* Fe<sub>5</sub>Sr<sub>5</sub>O<sub>14</sub> [Pmmm]: r2SCAN ΔH<sub>f</sub> -2.32 eV per atom
* rock-salt cadmium oxide: r2SCAN+rVV10 ΔH<sub>f</sub> -1.31 eV per atom [experiment: formation enthalpy -61 kcal/mol (NaCl structure)]
* GeSeS [I212121]: r2SCAN+rVV10 ΔH<sub>f</sub> -0.35 eV per atom
* DySCl [P21/c]: r2SCAN+rVV10 ΔH<sub>f</sub> -2.56 eV per atom
* TiScP [Pnma]: r2SCAN+rVV10 ΔH<sub>f</sub> -1.24 eV per atom
* RhZn<sub>7</sub>Hg<sub>24</sub>Se<sub>32</sub> [I-42m]: r2SCAN+rVV10 ΔH<sub>f</sub> -0.34 eV per atom
* La24ScGa7O48 [Cm]: r2SCANh ΔH<sub>f</sub> -3.42 eV per atom
* rock-salt barium sulfide: r2SCAN ΔH<sub>f</sub> -2.43 eV per atom [experiment: formation enthalpy -443.5 kJ/mol, or -2.298 eV/atom (NaCl type, 298 K)]
* TbNaSi<sub>2</sub>O<sub>6</sub> [P-1]: r2SCAN ΔH<sub>f</sub> -3.16 eV per atom
* TlAsO2 [Pbcm]: r2SCAN ΔH<sub>f</sub> -1.12 eV per atom
* tetragonal Ag2BeGeSe4 [#82]: r2SCAN ΔH<sub>f</sub> -0.41 eV per atom
* CdZrAs<sub>2</sub>O<sub>8</sub> [C2/m]: r2SCAN ΔH<sub>f</sub> -1.96 eV per atom